Q: What does DFT (LDA) give for Ho-doped polar orthorhombic ZrO₂ (Pca2₁) with Ho on 6.25% of cation sites and charge-compensating vacancies on 1.56% of O sites (cell relaxed to zero stress, single Zr₃₀Ho₂O₆₃ SQS, all units switched together via the tetragonal structure) (remark: not checked against measurements)?
A: The ferroelectric switching barrier is 26.4 meV per formula unit, the energy of the polarization-reversed state with respect to the starting state, for a fixed dopant arrangement is 12.4 meV per formula unit and the half the switched polarization along c is 50.4 μC/cm².

Q: What does DFT-r2SCAN give for Y-doped polar orthorhombic Hf₀.₇₅Zr₀.₂₅O₂ (Pca2₁) with Y on 12.5% of cation sites and charge-compensating vacancies on 3.12% of O sites (cell relaxed to zero stress, single Hf₂₁Zr₇Y₄O₆₂ SQS, all units switched together via the tetragonal structure) (remark: not checked against measurements)?
A: The ferroelectric switching barrier is 37.3 meV per formula unit, the energy of the polarization-reversed state with respect to the starting state, for a fixed dopant arrangement is 32.8 meV per formula unit and the half the switched polarization along c is 36.3 μC/cm².

Task: estimate the r²SCAN+rVV10 result for Sr-doped polar orthorhombic Hf₀.₅Zr₀.₅O₂ (Pca2₁) with Sr on 3.12% of cation sites and charge-compensating vacancies on 1.56% of O sites ((111)-oriented film at +2% epitaxial strain, biaxial, one Zr₁₆Hf₁₅SrO₆₃ special quasirandom structure, uniform switching in which polar layers become spacers and vice versa) (remark: not checked against measurements; another path to the same state is lower).
Answer: ferroelectric switching barrier 70.9 meV per formula unit

Task: estimate the r²SCAN+rVV10 result for polar orthorhombic (Pca21) ZrO₂ with Ti on 12.5% of the cation sites ((001)-oriented film at +2% epitaxial strain, biaxial, one Zr₂₈Ti₄O₆₄ special quasirandom structure, uniform switching through the Pbcm phase, oxygen ions passing through the cation planes) (remark: not checked against measurements).
Answer: ferroelectric switching barrier 138.9 meV per formula unit, energy of the polarization-reversed state with respect to the starting state, for a fixed dopant arrangement 0.1 meV per formula unit and half the switched polarization along c 83.4 μC/cm²

Q: What does HSE06 on r²SCAN+rVV10 geometries give for Lu-doped polar orthorhombic ZrO₂ (Pca2₁) with Lu on 6.25% of cation sites and charge-compensating vacancies on 1.56% of O sites ((111)-oriented film at -2% biaxial strain, single Zr₃₀Lu₂O₆₃ special quasirandom structure, lowest unconstrained polarization-switching path found for 32 formula units) (remark: not checked against measurements; its saddle is one of uniform reversal)?
A: The ferroelectric switching barrier is 19.8 meV per formula unit.

Task: estimate the HSE06 on r²SCAN+rVV10 geometries result for the polar Pca2₁ phase of Hf₀.₅Zr₀.₅O₂ with 12.5 cat.% Sc and 6.25 cat.% Mo (cell relaxed to zero stress, single Hf₁₃Zr₁₃Sc₄Mo₂O₆₄ SQS, all units switched together via the tetragonal structure) (remark: not checked against measurements).
Answer: ferroelectric switching barrier 26.2 meV per formula unit

Task: estimate the HSE06 on r²SCAN+rVV10 geometries result for the polar Pca2₁ phase of Hf₀.₅Zr₀.₅O₂ with 6.25 cat.% Y and 3.12 cat.% W (σ = 0, Zr₁₅Hf₁₄Y₂WO₆₄ SQS (one configuration), lowest path found for P reversal of 32 f.u., no constraint on the path) (remark: not checked against measurements; the saddle is unconfirmed).
Answer: ferroelectric switching barrier 31.0 meV per formula unit

Q: What does DFT-PBEsol give for polar orthorhombic (Pca21) ZrO2 with Mg on 6.25% of the cation sites and compensating vacancies on 3.12% of the O sites ((001) film at 0% biaxial strain, one quasi-random Zr30Mg2O62 cell, uniform polarization reversal with the polar and spacer layers swapping roles) (remark: not checked against measurements; the polar phase is strongly distorted)?
A: The ferroelectric switching barrier is 30.2 meV per formula unit, the energy of the polarization-reversed state with respect to the starting state, for a fixed dopant arrangement is 26.8 meV per formula unit and the half the switched polarization along c is 43.1 μC/cm².

Task: estimate the r²SCAN+rVV10 result for the polar Pca2₁ phase of ZrO₂ with 6.25 cat.% La and 3.12 cat.% Mo (zero external stress, single Zr₂₉La₂MoO₆₄ SQS cell, concerted ferroelectric switching by O migration across the cation layers via Pbcm) (remark: not checked against measurements).
Answer: ferroelectric switching barrier 120.5 meV per formula unit, energy of the polarization-reversed state with respect to the starting state, for a fixed dopant arrangement 4.5 meV per formula unit and half the switched polarization along c 67.2 μC/cm²

Q: What does DFT (LDA) give for polar orthorhombic HfO₂ (space group Pca2_1) with 3.12% of the cations replaced by La and 1.56% of the anions replaced by H (zero external stress, single Hf₃₁LaO₆₃H SQS cell, concerted ferroelectric switching by O migration across the cation layers via Pbcm) (remark: not checked against measurements)?
A: The ferroelectric switching barrier is 163.5 meV per formula unit, the energy of the polarization-reversed state with respect to the starting state, for a fixed dopant arrangement is -0.1 meV per formula unit and the half the switched polarization along c is 66.9 μC/cm².

Task: estimate the DFT (LDA) result for Tm-doped polar orthorhombic HfO₂ (Pca2₁) with Tm on 6.25% of cation sites and charge-compensating vacancies on 1.56% of O sites (σ = 0, Hf₃₀Tm₂O₆₃ SQS (one configuration), lowest path found for P reversal of 32 f.u., no constraint on the path) (remark: not checked against measurements).
Answer: ferroelectric switching barrier 50.7 meV per formula unit

Task: estimate the DFT (LDA) result for the polar Pca2₁ phase of HfO₂ with 6.25 cat.% Sr and 12.5 cat.% Ta (zero external stress, single Hf₂₆Ta₄Sr₂O₆₄ SQS cell, concerted ferroelectric switching by O migration across the cation layers via Pbcm) (remark: not checked against measurements).
Answer: ferroelectric switching barrier 146.3 meV per formula unit, energy of the polarization-reversed state with respect to the starting state, for a fixed dopant arrangement -1.3 meV per formula unit and half the switched polarization along c 71.9 μC/cm²

Q: What does HSE06 on r²SCAN+rVV10 geometries give for Gd-doped polar orthorhombic Hf₀.₇₅Zr₀.₂₅O₂ (Pca2₁) with Gd on 6.25% of cation sites and charge-compensating vacancies on 1.56% of O sites (cell relaxed to zero stress, single Hf₂₃Zr₇Gd₂O₆₃ SQS, all units switched together via the tetragonal structure) (remark: not checked against measurements; the tetragonal structure is distorted)?
A: The ferroelectric switching barrier is 56.1 meV per formula unit.

Q: What does DFT (LDA) give for Sr-doped polar orthorhombic Hf₀.₅Zr₀.₅O₂ (Pca2₁) with Sr on 6.25% of cation sites and charge-compensating vacancies on 3.12% of O sites ((001)-oriented film at 0% epitaxial strain, biaxial, one Hf₁₅Zr₁₅Sr₂O₆₂ special quasirandom structure, uniform switching through the Pbcm phase, oxygen ions passing through the cation planes) (remark: not checked against measurements)?
A: The ferroelectric switching barrier is 133.5 meV per formula unit, the energy of the polarization-reversed state with respect to the starting state, for a fixed dopant arrangement is 0.4 meV per formula unit and the half the switched polarization along c is 62.5 μC/cm².

Q: What does DFT (LDA) give for Gd-doped polar orthorhombic HfO₂ (Pca2₁) with Gd on 12.5% of cation sites and charge-compensating vacancies on 3.12% of O sites ((111)-oriented film at 0% epitaxial strain, biaxial, one Hf₂₈Gd₄O₆₂ special quasirandom structure, uniform switching through the Pbcm phase, oxygen ions passing through the cation planes) (remark: not checked against measurements)?
A: The ferroelectric switching barrier is 177.6 meV per formula unit, the energy of the polarization-reversed state with respect to the starting state, for a fixed dopant arrangement is 23.9 meV per formula unit and the half the switched polarization along c is 70.4 μC/cm².

Task: estimate the DFT (LDA) result for ZrO₂ (Pca2₁) ((101) orientation, +3% biaxial strain, uniform P reversal, polar ↔ spacer layer exchange) (remark: not checked against measurements).
Answer: ferroelectric switching barrier 11.7 meV per formula unit and half the switched polarization along c 46.7 μC/cm²

Q: What does DFT (LDA) give for Sr-doped polar orthorhombic HfO₂ (Pca2₁) with Sr on 6.25% of cation sites and charge-compensating vacancies on 3.12% of O sites ((111)-oriented film at +2% epitaxial strain, biaxial, one Hf₃₀Sr₂O₆₂ special quasirandom structure, uniform switching in which polar layers become spacers and vice versa) (remark: not checked against measurements; the polar phase is strongly distorted)?
A: The ferroelectric switching barrier is 51.8 meV per formula unit, the energy of the polarization-reversed state with respect to the starting state, for a fixed dopant arrangement is 40.4 meV per formula unit and the half the switched polarization along c is 34.0 μC/cm².

Task: estimate the r²SCAN+rVV10 result for vacancy-compensated HfO₂:Y (space group Pca21, 6.25 at.% Y on a cation basis, 1.56% of O sites empty, dopants filling neighboring cation planes ⊥ c in turn) (zero stress, Hf₃₀Y₂O₆₃ supercell, lowest-energy unconstrained polarization switching path found for 32 formula units) (remark: not checked against measurements).
Answer: ferroelectric switching barrier 56.6 meV per formula unit

Task: estimate the HSE06 on r²SCAN+rVV10 geometries result for wz-ZnO with a cation-site Ca concentration of 25% (film orientation (0001), biaxial strain -1%, one Zn₃₆Ca₁₂O₄₈ SQS, switching path: uniform, via layered hexagonal) (remark: not checked against measurements).
Answer: ferroelectric switching barrier 268.0 meV per formula unit

Q: What does DFT (LDA) give for (Ca, Ge)-codoped w-GaN with Ca on 12.5% and Ge on 12.5% of cation sites (unstressed, one Ga₃₆Ca₆Ge₆N₄₈ SQS, uniform polarity inversion across the flat-layer hexagonal state) (remark: not checked against measurements)?
A: The ferroelectric switching barrier is 380.2 meV per formula unit, the energy of the polarization-reversed state with respect to the starting state, for a fixed dopant arrangement is -3.3 meV per formula unit and the half the switched polarization along c is 129.9 μC/cm².

Task: estimate the DFT-r2SCAN result for Sr-doped polar orthorhombic ZrO₂ (Pca2₁) with Sr on 6.25% of cation sites and charge-compensating vacancies on 3.12% of O sites ((001)-oriented film at +2% biaxial strain, single Zr₃₀Sr₂O₆₂ special quasirandom structure, lowest unconstrained polarization-switching path found for 32 formula units) (remark: not checked against measurements).
Answer: ferroelectric switching barrier 35.7 meV per formula unit

Task: estimate the DFT (LDA) result for Ga-doped polar orthorhombic Hf₀.₂₅Zr₀.₇₅O₂ (Pca2₁) with Ga on 6.25% of cation sites and charge-compensating vacancies on 1.56% of O sites (σ = 0, Zr₂₃Hf₇Ga₂O₆₃ SQS (one configuration), lowest path found for P reversal of 32 f.u., no constraint on the path) (remark: not checked against measurements).
Answer: ferroelectric switching barrier 29.1 meV per formula unit

Q: What does DFT (LDA) give for Sc-doped polar orthorhombic HfO₂ (Pca2₁) with Sc on 6.25% of cation sites and charge-compensating vacancies on 1.56% of O sites ((001) film, +1% biaxial strain, Hf₃₀Sc₂O₆₃ SQS cell, homogeneous polarization switching via the tetragonal phase) (remark: not checked against measurements; the tetragonal structure is distorted)?
A: The ferroelectric switching barrier is 66.3 meV per formula unit, the energy of the polarization-reversed state with respect to the starting state, for a fixed dopant arrangement is 5.3 meV per formula unit and the half the switched polarization along c is 50.3 μC/cm².

Q: What does HSE06 on r²SCAN+rVV10 geometries give for O-deficient orthorhombic Pca2_1 ZrO₂ with uncompensated vacancies on 1.56% of the O sites (film normal (001), +2% biaxial strain, Zr₃₂O₆₃ supercell, collective polarization reversal by polar-spacer layer role swap) (remark: not checked against measurements; the path passes a structure below both polar states; may be too low, as this method's own top may lie elsewhere)?
A: The ferroelectric switching barrier is 17.1 meV per formula unit.